Computed values

Experiment gives BaTa2O6 (hexagonal, P6/mmm) a density of 7.65 g/cm³ (experimental density). Calculations on trigonal BaTa2O6 (P-31m) with DFT-r2SCAN yield a mass density of 7.02 g cm⁻³, an E_hull (compound itself excluded from the hull) of 17 meV/atom and an E_coh per atom of 7.15 eV per atom. Calculations on Ta2CrB6 (P6/mmm) with DFT-r2SCAN yield a mass density of 10.10 g cm⁻³, an E_hull (compound itself excluded from the hull) of 35 meV/atom, an E_coh per atom of 6.88 eV per atom and a total density of states (TDOS) at E_F of 0.20 per eV per atom. When Nb3B4 (Immm) is measured, the density is 7.3 g/cm³. With DFT-r2SCAN, we obtain for Nb3B4 (Immm) a mass density of 7.30 g cm⁻³, an E_hull (compound itself excluded from the hull) of -6 meV/atom, an E_coh per atom of 7.13 eV per atom and a total density of states (TDOS) at E_F of 0.28 per eV per atom. Calculations on trigonal CoSb2O6 (P-31m) with DFT-r2SCAN yield a mass density of 6.36 g cm⁻³, an E_hull (compound itself excluded from the hull) of 92 meV/atom and an E_coh per atom of 4.41 eV per atom. Calculations on hexagonal BaNiO3 (P6_3cm) with DFT-r2SCAN yield a mass density of 6.12 g cm⁻³, an E_hull (compound itself excluded from the hull) of -106 meV/atom and an E_coh per atom of 5.00 eV per atom. Measurements on Pb2VO2(SeO3)2Cl (monoclinic) find a density of 5.926 g/cm³ (calculated from X-ray cell). With r2SCAN+rVV10, we obtain for monoclinic Pb2VO2(SeO3)2Cl (P2_1) a mass density of 6.05 g cm⁻³, an E_hull (compound itself excluded from the hull) of -6 meV/atom and an E_coh per atom of 4.42 eV per atom. Calculations on tetragonal Ca3BN3 (P4/mmm) with DFT-r2SCAN yield a mass density of 2.82 g cm⁻³, an E_hull (compound itself excluded from the hull) of -53 meV/atom and an E_coh per atom of 5.10 eV per atom. With DFT-r2SCAN, we obtain for hexagonal Ti3RhC2 (P6_3/mmc) a mass density of 6.32 g cm⁻³, an E_hull (compound itself excluded from the hull) of 50 meV/atom, an E_coh per atom of 6.68 eV per atom and a total density of states (TDOS) at E_F of 0.31 per eV per atom. Calculations on MgAl6O10 (Cm) with DFT-r2SCAN yield a mass density of 3.63 g cm⁻³, an E_hull (compound itself excluded from the hull) of 38 meV/atom and an E_coh per atom of 6.29 eV per atom. Calculations on cubic V2WMo (Fm-3m) with DFT-r2SCAN yield a mass density of 11.05 g cm⁻³, an E_hull (compound itself excluded from the hull) of 9 meV/atom, an E_coh per atom of 5.83 eV per atom and a total density of states (TDOS) at E_F of 0.73 per eV per atom. In the lab, MnAlGe (P4/nmm) shows a density of 5.65 g/cm³ (tetragonal). Calculations on Cu2Sb-type MnAlGe (P4/nmm) with DFT-r2SCAN yield a mass density of 5.77 g cm⁻³, an E_hull (compound itself excluded from the hull) of 19 meV/atom, an E_coh per atom of 3.76 eV per atom and a total density of states (TDOS) at E_F of 0.31 per eV per atom. With r2SCAN+rVV10, we obtain for tetragonal Sc4Rh (I4/m) a mass density of 4.39 g cm⁻³, an E_hull (compound itself excluded from the hull) of 47 meV/atom, an E_coh per atom of 4.94 eV per atom and a total density of states (TDOS) at E_F of 0.79 per eV per atom. With DFT-r2SCAN, we obtain for Ba3Pt4As4 (Immm) a mass density of 9.89 g cm⁻³, an E_hull (compound itself excluded from the hull) of 282 meV/atom, an E_coh per atom of 4.43 eV per atom and a total density of states (TDOS) at E_F of 0.51 per eV per atom. Calculations on BaGa4O7 (C2/c) with DFT-r2SCAN yield a mass density of 4.87 g cm⁻³, an E_hull (compound itself excluded from the hull) of 23 meV/atom and an E_coh per atom of 5.07 eV per atom. With DFT-r2SCAN, we obtain for Ti2V3C4 (C2/m) a mass density of 5.29 g cm⁻³, an E_hull (compound itself excluded from the hull) of 7 meV/atom and an E_coh per atom of 6.76 eV per atom. Calculations on Ti6TaRh5 (Immm) with DFT-r2SCAN yield a mass density of 9.06 g cm⁻³, an E_hull (compound itself excluded from the hull) of 18 meV/atom, an E_coh per atom of 5.97 eV per atom and a total density of states (TDOS) at E_F of 0.67 per eV per atom.